Computed values

Within PBE0-D3(BJ)//ωB97X-D3(BJ) (ωB97X-V for some structures), the product complex of the gas-phase ligand exchange Mo(N(CH3)2)4 + AlCl3 → Mo(N(CH3)2)3Cl + Al(N(CH3)2)Cl2 (2S+1 = 1) (remark: not checked against measurements; spin-contaminated) is found to have an enthalpy at 298 K relative to the separated reactants of -180.1 kJ/mol.
Within r2SCAN on r2SCAN+rVV10 geometries, the reaction Si-O + CH3OH → Si-OCH3 + H-O of one molecule with one Si-O bond in amorphous SiOCN network in which 11% of the atoms are hydrogen (simulation cell Si40O40N18C10H14) (one representative site, d(Si–O) = 1.62 Å, ∠Si–O–Si = 130°, attacked Si bound to 2 O + 2 N, leaving O to 2 Si) (remark: not checked against measurements; the glass is a bond-switching model) is found to have an energy of the molecule beside the bond before it reacts (relative to the free gas and the empty glass) of 0.17 eV.
gaseous CrCpF (name: (cyclopentadienyl)fluorochromium) was studied in binary-encounter-Bethe (BEB) theory on G0W0 levels//ωB97X-D3(BJ) (remark: not checked against measurements), where its total electron-impact ionization cross section at 8 eV equals 0.0302 Å², its total electron-impact ionization cross section at 10 eV equals 0.300 Å², its total electron-impact ionization cross section at 12 eV equals 1.01 Å², its total electron-impact ionization cross section at 15 eV equals 2.52 Å², its total electron-impact ionization cross section at 20 eV equals 5.81 Å² and its total electron-impact ionization cross section at 30 eV equals 10.8 Å².
the dissociation of adsorbed Ir(CH2CHCH2)(CO)3 into adsorbed Ir(CH2CCH2)(CO)3 and H on O-precovered Ir(111) (7.4 O atoms per nm²) (surface cell area 1.61 nm²) was studied in r2SCAN+rVV10//rev-vdW-DF2 (remark: the same calculation in rev-vdW-DF2 missed its lab check on clean surfaces' barriers; a ligand is bound by another atom than usual; an adsorbed state may be short-lived; the barrier may be far too high, as the path may not begin at the reactant's lowest pose), where its activation barrier from the adsorbed reactant equals 0.74 eV.
Within HSE06 on r2SCAN geometries, an In atom (bonded to 6 O; 3.60 Å from the defect) at an O vacancy holding one H (charge +1; as H on metal; the missing O was bonded to 4 In; nearest metals In at 1.9 Å, In at 2.1 Å, In at 2.4 Å, In at 2.6 Å and In at 3.3 Å) in amorphous InZnO_x (In/Zn = 2/1) (remark: such values missed their lab check, which had only other elements; a learned potential made the glass) is found to have a quadrupole coupling C_Q of ¹¹⁵In of -135 MHz.
Within GGA-PBEsol, Mg-Ge codoped zincblende GaN with 12.5% and 12.5% of the cations replaced, respectively (fully relaxed, single Ga36Mg6Ge6N48 SQS) (remark: not checked against measurements) is found to have a lattice constant a of 4.514 Å.
Within r2SCAN+rVV10//rev-vdW-DF2, Ni(CH2CHCH2)Cp adsorbed on Ni/Si-terminated NiSi(111) precovered with 1.9 (Cp) per nm² (1.54 nm² cell) (remark: the same calculation in rev-vdW-DF2 missed its lab check on clean surfaces) is found to have a formation energy (against Ni(CH2CHCH2)Cp(g)) of -2.18 eV.
Within r2SCAN+rVV10, one Se atom on free-standing monolayer h-BN with a four-atom hole (one N and its three neighbours) whose 6 rim atoms are replaced by O (remark: the atom probably desorbs more easily than it passes) is found to have a zero-point correction to the barrier to pass through the sheet from where it lands of 0.01 eV.
Within RPBE on r2SCAN+rVV10 geometries, a shorted capacitor of wurtzite Al0.75Y0.25N (0001) between B-ended ZrB2(0001) electrodes (8 cation planes thick, ordered alloy with zigzag chains of the rarer cation, AlB2-type ZrB2 strained to fit the film, abrupt single-domain model) (remark: not checked against measurements; the electrode is strained by up to 5.6%) is found to have an out-of-plane electric field in the film (negative if it opposes the polarization) of 5.4 MV/cm.
Within r²SCAN, Ta-doped cubic SrTiO3 (Pm-3m) with 12.5% of the Ti sites substituted (2.1×10²¹ cm⁻³) (periodic charge-neutral doping, pristine r2SCAN lattice constants, SOC not included) (remark: the same calculation in HSE06 missed its lab check; forms that distort the whole host were lower) is found to have a Fermi level above the valence band edge of 2.769 eV, an optical effective mass of the electrons of 0.753 m_e and a unscreened plasma energy of 1.96 eV.
a cluster of 3 Rh atoms on the bare monoclinic ZrO2(-111) surface (lowest-energy geometry found, no chemical reaction with the support) was studied in GGA-PBEsol (remark: the same calculation in r2SCAN+rVV10 missed its lab check), where its energy per atom relative to the bulk metal equals 2.52 eV and its binding energy per atom against free atoms (positive if bound) equals 4.15 eV.
An O atom (bonded to 1 In, 1 Ga and 1 Zn; 3.41 Å from the defect) at interstitial H (charge +1; as a hydroxyl; nearest metals Zn at 2.6 Å, In at 2.6 Å, In at 2.7 Å, Zn at 2.9 Å and Ga at 3.2 Å) in amorphous InGaZnO4 cooled from the melt at 270 K/ps was studied in LAK on r2SCAN geometries (remark: such values missed their lab check; a learned potential made the glass; includes a lasting rearrangement of the glass), where its quadrupole coupling C_Q of ¹⁷O equals 3.69 MHz.
Within rev-vdW-DF2, the band of the symmetric Rh-C stretch of CH bonded to two C and Rh (mixed with the skeletal bend at CH bonded to two C and Rh; 2 modes per cell) at the reacting site after the step RuCp2 → Ru(C5H5)* + C5H5* on bare rhodium (111) substrate (cell area 1.0 nm²) (remark: such values missed their lab check in r2SCAN+rVV10; the product may have lower forms) is found to have a harmonic wavenumber (intensity-weighted mean) of 360 cm-1.
a V_O–H complex near the Si(001)/HfO2 interface (a-HfO2, 1.1 Å from interface 1 = upper Si(001) surface in contact with HfO2) was studied in HSE (remark: one site in one model), where its net spin moment (charge state 0) equals 1 μB, its length of the H atom's shortest bond, to Si (charge state 0) equals 1.720 Å, its intrinsic atomic orbital (IAO) charge of the H atom (charge state 0) equals -0.23 e and its largest Hirshfeld spin of one atom, on Si (charge state 0) equals 0.28 μB.
Within r2SCAN+rVV10//rev-vdW-DF2, the reaction MoO2Br2(g) + 2 (CH3)2NNH2(g) → MoN(s) + Br2(g) + 2 HCN(g) + 2 CO(g) + 7 H2(g) + 1/2 N2(g) (remark: this method missed its lab check, putting depositions too far uphill) is found to have an electronic reaction energy of 8.13 eV, a reaction free energy with each gas at 1 bar (200 °C) of 0.43 eV, a reaction free energy with each gas at 1 bar (300 °C) of -0.81 eV and a reaction free energy with each gas at 1 bar (400 °C) of -2.07 eV.
Within r²SCAN, a Si vacancy near the interface of HfO2/SiO2 on Si(110) (0.8 Å into the Si from interface 1, the upper (110) face of Si against SiO2, at a site bonded to 1 O + 3 Si) (remark: one site in one model; one charge is only metastable; includes a wider rearrangement of the stack; the same calculation in HSE06 missed its lab check) is found to have a transition level above valence band of Si (+2/+1) of -0.28 eV, a transition level above valence band of Si (+2/0) of -0.44 eV and a transition level above valence band of Si (+1/0) of -0.59 eV.
Within r2SCAN+rVV10, the reaction Si-C + H2S → Si-SH + H-C of one molecule with one Si-C bond in hydrogenated amorphous silicon carbide (SiC:H) with 42% H (modelled as Si40C44H60) (at one 1.89 Å bond picked for a low product, with the attacked Si bonded to 4 C, and the leaving C to 1 H and 3 Si at angles of 84°, 113° and 116° to the bond) (remark: this method missed its lab check on reaction energies; the glass is a bond-switching model) is found to have a free energy of reaction (each gas at 1 bar, 25 °C) of -0.46 eV, a free energy of reaction (each gas at 1 bar, 400 °C) of 0.16 eV and a free energy of reaction (each gas at 1 bar, 900 °C) of 0.96 eV.
A C atom (in CH3; bonded to 3 H, and to 3 Cu of the surface; one of 2 alike) of the adsorbed product of the step AlMe* → Al* + Me* (earlier: AlMe3 monomer dissociates at its bond to Me, then the fragment gives Me to the face) on bare Cu(111) slab (coverage = 1.14/nm2) was studied in PBEsol ΔSCF on r2SCAN+rVV10 geometries (remark: its lab check passed, but had no case like this; the product may have lower forms), where its core-level C 1s binding energy (from the Fermi level, calibrated to one measured line) equals 283.77 eV.
Within PBE0-D3(BJ)//ωB97X-D3(BJ), the gas-phase oxidative addition Rh(EtCp)(CO) + CH3OH → RhH(CH3O)(EtCp)(CO) (remark: the same calculation in ωB97M-V missed its lab check on activation energies) is found to have an activation enthalpy at 298 K (from separated reactants, singlet path) of 1.8 kJ/mol.
Within optB88-vdW//rev-vdW-DF2, N2O* → NO* + N* on Ru(0001) precovered with 5.9 CH3/nm² (surface cell area 1.02 nm²) (remark: not checked against measurements) is found to have a reaction energy (each species adsorbed separately) of -2.02 eV.
Ru substituting for Al in wurtzite AlN (charge +2, spin 1/2, about Cs symmetry, nucleus: Al with 4 N at 1.85 to 2.01 Å, 3.03 Å from the atom with the most spin) was studied in HSE (remark: the isotropic part lacks core polarization), where its principal ²⁷Al hyperfine value (smallest in size) equals 14.5 MHz, its principal ²⁷Al hyperfine value (middle in size) equals 15.0 MHz and its principal ²⁷Al hyperfine value (largest in size) equals 24.3 MHz.
An O atom (bonded to 4 In; 2.78 Å from the defect) at an O vacancy (charge 0; the missing O was bonded to 2 In and 2 Zn; nearest metals In at 1.5 Å, Zn at 1.9 Å, Zn at 2.4 Å, In at 2.5 Å and Zn at 2.9 Å) in amorphous In-Zn oxide (In:Zn = 1:2) was studied in HSE06 on r2SCAN geometries (remark: such values missed their lab check; a learned potential made the glass; includes a lasting rearrangement of the glass), where its quadrupole coupling C_Q of ¹⁷O equals 2.13 MHz.
N substituting for O paired with N substituting for O in HfO2 (space group Pca21) (charge +1, spin 1/2, on the O site with 3 Hf at a mean 2.10 Å and the O site with 3 Hf at a mean 2.10 Å, about C1 symmetry, nucleus: Hf with 6 O at 2.04 to 2.25 Å and 1 N at 2.35 Å, 3.2 Å from the atom with the most spin) was studied in DD-PBE0 on HSE06 geometries (remark: the electron may be partly the host's own; the isotropic part lacks core polarization), where its isotropic ¹⁷⁷Hf hyperfine coupling a equals 78.9 MHz and its axial ¹⁷⁷Hf hyperfine coupling b (A∥ = a + 2b) equals 5.62 MHz.
An O atom (bonded to 3 In and 1 Zn at 1.99 to 2.37 Å) (the lower in coupling of 2 such) in amorphous InZnO_x (In/Zn = 5/1) (defect-free quenched configuration #6) was studied in r²SCAN (remark: such values missed their lab check; a learned potential made the glass), where its quadrupole coupling C_Q of ¹⁷O equals -2.61 MHz and its field-gradient asymmetry η equals 0.53.